Computed values

crystal & space group & system & method & remark & isotropic ²⁷Al hyperfine coupling a [MHz] & axial ²⁷Al hyperfine coupling b (A∥ = a + 2b) [MHz] \\
\hline
wurtzite AlN & P63mc & Co on Al's site, charge 0, spin 2, about Cs symmetry, nucleus: Al with 4 N at 1.88 to 1.90 Å, 3.13 Å from the atom with the most spin, mean of 2 alike & r2SCAN on HSE06 geometries & the isotropic part lacks core polarization & 1.02 & 0.61 \\
α-Al$_2$O$_3$ & #167 & defect pair of the O vacancy and Hf at the Al position, charge 0, spin 1/2, about C1 symmetry, nucleus: Al with 5 O at 1.85 to 2.00 Å, 3.15 Å from the atom with the most spin & HSE & the isotropic part lacks core polarization & -49.8 & -2.29 \\